Simulation summary

With r2SCAN, we obtain for Ca3La [#166] (spin-unpolarized) a formation energy of 0.05 eV per atom.

With r2SCAN, we obtain for ordered Mg0.5Zn0.5O [#156] a compression modulus of 137 GPa.

Calculations on Bi2Sn2Se5 [#164] with r²SCAN+rVV10 yield a cell volume per atom of 28.1 Å3/atom.

With r2SCAN, we obtain for La2Cu2Tl [P4/mbm] a cell volume per atom of 24.6 Å3/atom.